{"formula": "Rh5GaS8", "sg": "I-4m2", "case": "neutral oxygen interstitial defect, 28 atoms per supercell", "xc": "HSE12s", "remark": "doubtful: the run may have ended in a false, metastable or unconverged electronic or spin state", "density of states within about 0.4 eV of the Fermi level [states/eV per atom]": 0.265}
{"formula": "benitoite-type BaSi4O9", "case": "substitutional nickel on the silicon site (6-fold site), 1/8 substitution", "xc": "DFT-HSE06", "substitution energy [eV]": 7.17}
{"formula": "Ta6Ru7", "sg": "R-3m", "xc": "DFT-r2SCAN", "lattice constant a [Å]": 5.124, "lattice constant c [Å]": 27.04, "density [g/cm³]": 14.53, "mean distance to the nearest neighbour [Å]": 2.644, "shortest distance between two atoms [Å]": 2.544}
{"formula": "protactinium tetrachloride (PaCl4)", "case": "(001) thin film, thickness of about 8 Å, with substitution of the outermost Cl by I", "xc": "DFT-PBEsol", "magnetic moment [μB/atom]": 0.20}